r²SCAN with HSE06 band edges run on zinc blende ZnS (space group F-43m), C incorporated on the S sublattice, in the growth that favours it most, with chemical potentials relative to the elements of 0 eV for C and -1.97 eV for S (remark: an unsure finite-size correction; not checked against measurements) finished: defect formation energy of the +4 charge state for E_F at the valence band edge = 3.12 eV
r²SCAN+rVV10 with HSE06 band edges run on GaAlSb2 (space group P-4m2), Cr incorporated on the Al sublattice, an ordered alloy, in the growth that favours it most, with chemical potentials relative to the elements of -0.13 eV for Cr and -0.31 eV for Al (remark: not checked against measurements) finished: defect formation energy of the 0 charge state for E_F at the valence band edge = 1.60 eV, defect formation energy of the -1 charge state for E_F at the valence band edge = 2.20 eV, defect formation energy of the -2 charge state for E_F at the valence band edge = 3.28 eV, defect formation energy at mid-gap = 1.60 eV